Calculated properties

At the PBE+D3(BJ) level, gallium at the mercury position in HgZnS<sub>2</sub> (P3m1) (1/9 substitution) shows a calculated largest gap near E<sub>F</sub> of 0.558 eV and a calculated energy separation between the highest filled and lowest empty states of 0.000 eV.